Computed values

N on O's site next to Sc on Hf's site in monoclinic HfO2 (P21/c) (charge -1, spin 1/2, on the O site with 4 Hf at a mean 2.20 Å, about C1 symmetry, nucleus: Hf with 6 O at 2.08 to 2.24 Å and 1 N at 2.19 Å, 2.19 Å from the atom with the most spin) was studied in HSE06 (remark: this charge is never the stable one; the isotropic part lacks core polarization), where its isotropic hyperfine coupling constant of ¹⁷⁷Hf equals -18.7 MHz and its axial part (A∥ − A_iso)/2 of the ¹⁷⁷Hf hyperfine tensor equals -0.86 MHz.